Calculated properties

monoclinic SrCaRuCuZn6 in Cm, No. 8 was studied in MS-B86bl (remark: doubtful: it includes the strain energy of another functional's geometry), where its energy relative to the composition-weighted average of Sr2RuCuZn6 and Ca2RuCuZn6 in their C2/m forms equals 0.875 meV/atom.